DFT results

rhombohedral Bi2Te3 in R-3m, (0001) surface, ending in Te over Bi, from the bulk band edges | HSE06 | ionization potential: 5.29 eV [expt.: Bi2Te3 (R-3m): ionisation energy 5.3 eV (photoemission threshold)]
ZnGa₂O₄ (001) in Imma, orthorhombic, outermost layer a half-occupied layer of Ga₂O₄, subsurface Ga, from the bulk band edges | HSE06 | ionization potential: 9.50 eV